Formula; Symmetry; Case; Method; Remark; Result
Ag6BiPSe8; F-43m; -; PBEsol; -; heat of formation 0.0 eV/atom
CdHgS2(11-20) surface; P3m1; 6.2 Å thick; HSE06; doubtful: it includes the strain energy of another functional's geometry; γ_surf 0.3 J m-2
CaCo4Cu3O12; Im-3; substitutional Ti on the Co site, substitution level 1/8; PBEsol; -; "density of states N(E) averaged over approximately E_F ± 0.4 eV 0.603 states/eV per atom; DOS spin polarization near E_F -9.96 %; total spin moment per cell 1.351 μB; highest spin moment of any atom 0.314 μB"
Ta2Ni3(100) surface; P4/nmm; 7.8 Å thick; PBEsol; -; WF 4.2 eV
Fe-langasite Sr3Fe3Si2SbO14; -; substitutional Ni on the Fe site, substitution level 1/6; PBEsol; "not the ground state; doubtful: two programs disagree under PBEsol"; substitutional energy 2.0 eV
VW5Mo6; Immm; (001) surface, 19.9 Å film; HISS; -; WF 4.8 eV
MgNiO3; R-3; -; PBEsol+SOC; -; "theoretical width of the largest electronic gap close to E_F 1.091 eV; theoretical gap between the highest occupied and lowest unoccupied levels 1.091 eV"
CaP2N4; Cc; neutral P-on-N antisite (site 3 of 4), 28-atom cell, from the pure elements; r2SCAN; -; E_form 4.3 eV
Mg2Ir3Zn3(010) surface; Amm2; 17.8 Å thick; HSE06; -; theoretical band-gap energy 0.0 eV
ZrNiZn3; P-1; -; BEEF-vdW; -; density of states N(E) averaged over approximately E_F ± 0.4 eV 0.571 states/eV per atom
LaCuRhGe2; I-4m2; -; PET-OMAD-S (machine-learned potential); -; bulk modulus B_0 108 GPa
CoPt3(100) surface; I4/mmm; 7.6 Å thick; WC; -; "density of states N(E) averaged over approximately E_F ± 0.2 eV 1.556 states/eV per atom; DOS spin polarization near E_F -47.19 %; highest spin moment of any atom 2.113 μB"
CoNi2Te2(010) surface; Ibam; 15.5 Å thick; r2SCAN; -; density of states N(E) averaged over approximately E_F ± 0.2 eV 0.672 states/eV per atom
Ga3AlIn2Sb3As3; P1; -; SevenNet-l3i5 (machine-learned potential); -; bulk modulus B_0 48 GPa
Ba3GeO(001) surface; Pnma; 11.2 Å thick; r²SCAN+D3(BJ); -; ionization potential 1.8 eV
V4MoMn5; P4/mmm; (110) surface, 8.1 Å film; HISS; -; theoretical band-gap energy 0.0 eV